Within MACE-MPA-0 (machine-learned potential), Ta2O5 in I4/mmm is found to have a total energy with respect to the Cmmm structure of 124.2 meV atom⁻¹.
RuFe in R-3m was studied in LAK (remark: not the ground state; doubtful: it includes the strain energy of another functional's geometry), where its total energy with respect to the Cmmm structure equals 176.5 meV atom⁻¹.